First-principles data

random bcc W0.917Re0.083 alloy by r2SCAN => mean Bader charge of W 0.06 e, mean Bader charge of Re -0.68 e
charge-compensated W-doped polar orthorhombic HfO2 (Pca2_1) with W on 6.25% and vacancies on 3.12% of the cation sites, fully relaxed, single Hf29W2O64 SQS by r²SCAN+rVV10 => mean Bader charge of W 3.13 e, mean Bader charge of Hf 2.73 e, mean Bader charge of O -1.33 e